- Y3InS6 [Cmc21, no. 36], -2.25% uniaxial strain along [100]: LAK hole effective mass (harmonic mean over directions) 0.659 mₑ
- C18H8N4O2 [C2/m]: r2SCAN+D3(BJ)-ATM (remark: doubtful) hole effective mass (harmonic mean over directions) 1.955 mₑ
- AgAlGeO4 [I-4, no. 82], +1.2% biaxial strain in the (001) plane: PBEsol hole effective mass (harmonic mean over directions) 4.314 mₑ, strain energy 0.885 meV/atom, mean biaxial stress (tension positive) 0.928 GPa
- Rb3TcO4 [I-42m], +2% uniaxial strain along [100]: mBJ (remark: doubtful) hole effective mass (harmonic mean over directions) 8.751 mₑ
- Pb2Hg2S3Te [R3m]: PBEsol (remark: doubtful: the gap is so narrow that the bands may be inverted) hole effective mass (harmonic mean over directions) 0.689 mₑ
- Sr3Al2O6 (tristrontium aluminate) [I4/mmm, no. 139], +2.4% biaxial strain in the (100) plane, other dimensions held: PBEsol hole effective mass (harmonic mean over directions) 1.081 mₑ, strain energy 11.86 meV/atom, mean biaxial stress (tension positive) 5.926 GPa
- C3I6 [P-1, no. 2]: rVV10 hole effective mass (harmonic mean over directions) 1.068 mₑ
- CdZn4S2Se3 [Imm2, no. 44], -3% biaxial strain in the (100) plane: PBEsol hole effective mass (harmonic mean over directions) 0.266 mₑ, strain energy 15.07 meV/atom, mean biaxial stress (tension positive) -3.652 GPa
- Mg2Cd3S3Se2 [Imm2, no. 44], +1% uniaxial strain along [001]: r²SCAN (remark: doubtful) hole effective mass (harmonic mean over directions) 0.538 mₑ
- MgBe3Ge4P8 [C2, no. 5], -1.5% biaxial strain in the (001) plane: r²SCAN hole effective mass (harmonic mean over directions) 0.318 mₑ, strain energy 5.196 meV/atom, mean biaxial stress (tension positive) -2.947 GPa
- MgCdZn4O6 [P3]: PBEsol hole effective mass (harmonic mean over directions) 0.497 mₑ
- Ga2AlB2P5 [R3m], -1% uniaxial strain along [0001]: r²SCAN hole effective mass (harmonic mean over directions) 0.312 mₑ, strain energy 1.324 meV/atom, applied uniaxial stress (σ > 0 for tension) -2.486 GPa